Calculations on the tetragonal Co₂Fe (101) surface (I4/mcm) (t_film = 5.1 Å) with TASK yield a density of states within about 0.2 eV of the Fermi energy of 0.766 states/eV per atom, a degree of spin polarisation around E_F of -66.97 % and a largest atomic spin magnetic moment of 3.210 μB.
Calculations on tetragonal TiTa₅Pt₂ (P4̄m2) with vdW-DF3-opt1 yield a density of states within about 0.4 eV of the Fermi energy of 0.817 states/eV per atom.
With r2SCAN+D3(BJ)-ATM, we obtain for H substituting for O (site 5 of 5) in BaTiO3 (C2221) (1 in 18) a cell spin magnetic moment of 0.920 μB and a largest atomic spin magnetic moment of 0.299 μB.
With DFT-LDA, we obtain for Ge-site Pb (Pb_Ge) in CdGeP₂ chalcopyrite (1 of 8 replaced) (remark: doubtful: it includes the strain energy of another functional's geometry) a substitution energy of 1.00 eV.
Calculations on Zn-site Ga (Ga_Zn) in trigonal Ba₃Au₂Zn₂P₄ (P3̄m1) (1 of 8 replaced) with PET-MAD-S 1.6 (machine-learned potential) yield a substitution energy of 0.34 eV.
With HSE, we obtain for Co substituting for Ni (next to 4 Fe and 8 Ni) in Fe4Pt4Ni5 (P-1) (1 in 10) (remark: doubtful: it includes the strain energy of another functional's geometry) a substitution energy of 0.27 eV.
With GGA-PBEsol, we obtain for tetragonal Sc₂MoGa₅ (I4mm) a V/N of 16.3 Å³/atom.
With HSE, we obtain for the rhombohedral SnSi₈C (112̄0) surface (R3m) (t_film = 5.6 Å) (remark: doubtful: it includes the strain energy of another functional's geometry) a surface energy γ of 0.89 J m-2.
With HSE, we obtain for S-site Cl (Cl_S) (4-fold site) in monoclinic Sc₂MnS₄ (C2/m) (1 of 16 replaced) (remark: doubtful: it includes the strain energy of another functional's geometry) a substitution energy of 0.41 eV.
With r2SCAN+D3(BJ), we obtain for the (100) surface of SrAu2Zn2 (I4/mmm) (4.2 Å film) a surface energy γ of 1.07 J m-2.
With optB86b-vdW, we obtain for the L12 Fe₃Ni (111) surface (t_film = 6.0 Å) a magnetization M of 2.12 μ_B/atom.
With DFT-LDA, we obtain for the orthorhombic CrIr₂Rh (100) surface (Ama2) (t_film = 8.5 Å) (remark: doubtful) a magnetization M of 0.13 μ_B/atom.
With r²SCAN, we obtain for monoclinic KRb₃Na₂Ir₂Br₁₂ (Cm) (remark: doubtful) an effective mass of electrons of 0.95 m₀.
With HSE03, we obtain for the (110) surface of InGaSb2 (I-42d) (6.7 Å film) an ionisation energy of 4.88 eV.
With SG4, we obtain for In-site Y (Y_In) in thortveitite-type In₂Si₂O₇ (1 of 8 replaced) (remark: doubtful: it includes the strain energy of another functional's geometry) a substitution energy of -5.31 eV.
With r²SCAN, we obtain for Sc2Cu4Al5Ga (Cmmm) a mean Ga–neighbor distance (8 nearest neighbors) of 2.548 Å.